| formula | system | method | remark | minimum Ir–Ir bond length [Å] | longest Ir-Ir bond distance [Å] | r(Ir_surf–Al_ads) [Å] |
|---|---|---|---|---|---|---|
| Ir(111)-(2×2)-O (θ = 1/4, fcc sites) | surface Ir atom (bonded to 9 Ir, and to Al of the adsorbate; 1.2 Å below the adsorbate-free surface's top heavy atom) beside reacted AlMe2(OiPr) (split into C4H10AlO (on Ir and O) and CH3 (on O)), coverage 0.98 per nm² | r2SCAN+rVV10 | other products may be lower | 2.66 | 2.74 | 2.49 |